First-principles data

formula	symmetry	case	method	average volume per atom [A^3/atom]
orthorhombic NiCo5Fe6	Cmmm	(001) in-plane biaxial strain of +0.5%	EAM (force field)	11.4